Formula; Space group; Functional; Calculated band gap [eV]
LiCa3Zr3TaO12; #4; hybrid DFT (HSE06); 5.73